Computed values

Task: estimate the MS2 result for B3Ba6S12Sb [P2_1/c, #14].
Answer: lattice constant a 12.975 Å, lattice constant b 21.166 Å, lattice constant c 8.449 Å and cell angle β 101.81 degrees